Simulation summary

compound	space group	system	measured	method	remark	result
alpha-manganous sulfide	Fm$\bar{3}$m, cubic	-	C11 = 143 GPa (NaCl structure), C12 = 74 GPa (NaCl structure)	PBEsol	-	DOS within ~0.4 eV of E$_F$ 0.656 states/eV per atom; spin polarization near the Fermi level -24.39 %; arithmetic mean of the Voigt and Reuss shear moduli 48.21 GPa; E$_{VRH}$ 117.7 GPa; C11 172.3 GPa; C12 19.39 GPa
TaV$_3$Pt$_{12}$	Fmm2, orthorhombic	-	-	PBEsol	-	DOS within ~0.4 eV of E$_F$ 0.821 states/eV per atom; excess enthalpy over a mechanical mixture of Pmmn VPt$_3$ and Pmmn TaPt$_3$ 4.856 meV/atom
V$_4$AuC$_2$S	P$\bar{6}$m2, hexagonal	neutral S monovacancy, supercell size: 32 atoms	-	HSE06	-	DOS within ~0.4 eV of E$_F$ 0.470 states/eV per atom
CaAg6In6	C2/m	-	-	N12	-	DOS within ~0.4 eV of E$_F$ 0.343 states/eV per atom
CaMg$_4$Rh	Pmma, orthorhombic	neutral Mg-on-Ca antisite, supercell size: 24 atoms	-	r²SCAN	-	DOS within ~0.4 eV of E$_F$ 0.483 states/eV per atom
Ti$_6$CuZn	P4/mmm, tetragonal	-	-	HISS	-	DOS within ~0.4 eV of E$_F$ 0.848 states/eV per atom
barium ferroniobate (Ba$_2$FeNbO$_6$)	P4/mmm, tetragonal	Ti on the Nb site, 1 out of 4	-	HSE06	not the ground state	DOS within ~0.4 eV of E$_F$ 0.032 states/eV per atom; spin polarization near the Fermi level 99.93 %; total magnetization of the cell 19 μB; largest local spin magnetic moment μ$_{spin}$ 4.054 μB
CoNi$_2$AgAl$_4$	P4/mmm, tetragonal	neutral Al-on-Co antisite, supercell size: 32 atoms	-	HSE06	-	DOS within ~0.4 eV of E$_F$ 0.222 states/eV per atom; spin polarization near the Fermi level -20.61 %; total magnetization of the cell 4.515 μB; largest local spin magnetic moment μ$_{spin}$ 1.441 μB
AgCuSb	P4/nmm, tetragonal	Pb on the Sb site, 1 out of 8	-	mBEEF	-	DOS within ~0.4 eV of E$_F$ 0.309 states/eV per atom
Y$_2$Pt$_3$CuGa$_4$	P$\bar{4}$m2, tetragonal	-	-	BEEF-vdW	-	DOS within ~0.4 eV of E$_F$ 0.540 states/eV per atom
Ta2W5Mo	Pbam	neutral W vacancy (site 2 of 3), 32-atom cell	-	optB88-vdW	-	DOS within ~0.4 eV of E$_F$ 0.575 states/eV per atom
ordered NbAs$_{0.25}$P$_{0.75}$	Cm, monoclinic	-	-	PBEsol	-	DOS within ~0.4 eV of E$_F$ 0.274 states/eV per atom
IrPt$_2$	P$\bar{3}$m1, trigonal	Fe on the Ir site, 1 out of 9	-	SCAN+rVV10	-	DOS within ~0.4 eV of E$_F$ 1.206 states/eV per atom; spin polarization near the Fermi level 1.36 %; total magnetization of the cell 4.755 μB; largest local spin magnetic moment μ$_{spin}$ 3.462 μB
BaGaP2O8	#12	-	-	PBEsol	-	DOS within ~0.4 eV of E$_F$ 0.681 states/eV per atom
YCuSi	P4/nmm, tetragonal	Pb on the Si site, 1 out of 8	-	MS1	-	DOS within ~0.4 eV of E$_F$ 0.340 states/eV per atom
Ti$_2$CN	P$\bar{1}$, triclinic	neutral N-on-C antisite (site 1 of 2), supercell size: 24 atoms	-	LDA	-	DOS within ~0.4 eV of E$_F$ 0.340 states/eV per atom